Computed values

Sc2Si2O7 (110) [C2/m] with a KF (100) [Fm-3m] overlayer
functional: r2SCAN+rVV10
work of separation: 0.696 J/m²
shortest distance across: 2.07 Å
interface dipole: -2.93 eV

Fm-3m HfN(100) on Pm-3m TiRu(110)
functional: r2SCAN+rVV10
work of separation: 3.37 J/m²
shortest distance across: 2.25 Å
contact potential: -2.33 eV

LaGaO3 (110) [Pnma] with a Ca2SnO4 (010) [Pbam] overlayer
functional: r2SCAN+rVV10
work of separation: 1.79 J/m²
shortest distance across: 1.95 Å
interface dipole: -1.34 eV

PdGa (111) [P213] with a TaS2 (0001) [P63/mmc] overlayer, coincidence cell 2
functional: r2SCAN+rVV10
work of separation: 1.38 J/m²
shortest distance across: 2.26 Å

Te (10-10) [P3121] with a CdS (10-10) [P63mc] overlayer
functional: r2SCAN+rVV10
work of separation: 0.275 J/m²
shortest distance across: 2.89 Å
interface dipole: 0.735 eV

Fm-3m Al(111) on R-3m B6O(0001), fit 2
functional: r2SCAN+rVV10
remark: this method failed a lab check: work of separation
work of separation: 2.49 J/m²

AlGaN2 (010) [Pmc21] [wurtzite (10-10)] with a NbAu2 (10-10) [P6/mmm] overlayer, coincidence cell 2
functional: r2SCAN+rVV10
remark: this method failed a lab check: work of separation
work of separation: 3.04 J/m²

Te2SO7 (010) [Pmn21] with a KBr (100) [Fm-3m] overlayer
functional: r2SCAN+rVV10
work of separation: 0.131 J/m²
shortest distance across: 3.04 Å
interface dipole: -0.0992 eV